First-principles data

We ran DFT (r2SCAN) on Rb3Ag2SrF9 (C2/m) and found that its average Bader volume per Rb atom is 26.6 Å3, its average Bader volume per Ag atom is 14.4 Å3, its average Bader volume per Sr atom is 16.1 Å3 and its average Bader volume per F atom is 16.1 Å3.